The (001) facet of rock-salt PbTe (No. 225) (19.3 Å film) was studied in DFT (LDA) (remark: doubtful: it includes the strain energy of another functional's geometry), where its surface energy equals 0.29 J/m². Within PET-MAD-S 1.6 (machine-learned potential), the (110) surface of MgZnHF3 (Cmcm) (9.0 Å film) is found to have a surface energy of 0.71 J/m². Within DFT-PBE, the (110) facet of orthorhombic Hf1 Si4 Ti1 (No. 22) (6.3 Å film) (remark: doubtful: it includes the strain energy of another functional's geometry) is found to have a surface energy of 2.22 J/m². Within DFT-PBEsol, the (112̄0) facet of rhombohedral Pb1 S1 Se1 Sn1 (No. 160) (8.4 Å film) is found to have a surface energy of 0.30 J/m². The (110) facet of tetragonal SiS₂ (No. 122) (7.8 Å film) was studied in DFT-PBEsol, where its surface energy equals 0.70 J/m². The (010) surface of monoclinic NaOH (P21/m) (6.8 Å film) was studied in DFT-PBEsol, where its surface energy equals 0.42 J/m². Within DFT-PBE, the (11-20) surface of WMo2 (P-3m1) (9.0 Å film) is found to have a surface energy of 2.97 J/m². The (112̄0) facet of rhombohedral Cd4 Hg1 S5 (No. 160) (6.2 Å film) was studied in DFT-r2SCAN, where its surface energy equals 0.45 J/m². The (111) surface of NiCu2 (Fm-3m) (19.0 Å film) was studied in SevenNet-l3i5 (machine-learned potential), where its surface energy equals 1.07 J/m². The (11-20) surface of CdZnSSe (P3m1) (8.2 Å film) was studied in MACE-MPA-0 (machine-learned potential), where its surface energy equals 0.17 J/m². The (110) facet of CsCl-type CsI (9.6 Å film) was studied in rSCAN (remark: doubtful: it includes the strain energy of another functional's geometry), where its surface energy equals 0.13 J/m². Within DFT-r2SCAN, the (11-20) surface of TaNb3N4 (P-6m2) (5.9 Å film) (remark: doubtful: it includes the strain energy of another functional's geometry) is found to have a surface energy of 2.74 J/m². Within DFT-PBEsol, the (010) facet of monoclinic N2 Ti1 Zr1 (No. 12) (4.7 Å film) is found to have a surface energy of 2.90 J/m². Within PET-OMat-S (machine-learned potential), the (100) facet of orthorhombic Cr1 O4 Ta1 (No. 65) (6.5 Å film) is found to have a surface energy of 1.58 J/m². The (101̄0) facet of hexagonal Ga1 Mg1 Y1 (No. 189) (12.3 Å film) was studied in DFT (LDA), where its surface energy equals 1.52 J/m². Within MACE-MPA-0 (machine-learned potential), the (100) surface of Ba3Al2Si2 (Immm) (8.5 Å film) is found to have a surface energy of 0.62 J/m². The (0001) facet of akimotoite (MgSiO₃) (9.1 Å film) was studied in DFT-PBE, where its surface energy equals 0.96 J/m². The (001) facet of monoclinic Ga2 Ni3 Sn2 (No. 12) (9.8 Å film) was studied in DFT-PBE, where its surface energy equals 0.78 J/m². The (100) facet of tetragonal Co1 O6 Sb2 (No. 136) (4.7 Å film) was studied in SevenNet-l3i5 (machine-learned potential), where its surface energy equals 1.01 J/m². The (11-20) surface of Ru4Co3 (R-3m) (3.9 Å film) was studied in SevenNet-l3i5 (machine-learned potential), where its surface energy equals 2.79 J/m². The (100) facet of monoclinic Co2 Fe1 Ni2 (No. 12) (7.1 Å film) was studied in MACE-MPA-0 (machine-learned potential), where its surface energy equals 2.38 J/m². The (110) facet of sphalerite-type CdSe (10.9 Å film) was studied in Stillinger-Weber (force field), where its surface energy equals 0.78 J/m². The (110) surface of MgGeP2 (I-42d) (8.2 Å film) was studied in DFT-PBEsol (remark: doubtful: it includes the strain energy of another functional's geometry), where its surface energy equals 0.79 J/m². The (010) facet of orthorhombic NiGe (5.2 Å film) was studied in DFT-PBE (remark: doubtful: it includes the strain energy of another functional's geometry), where its surface energy equals 1.54 J/m².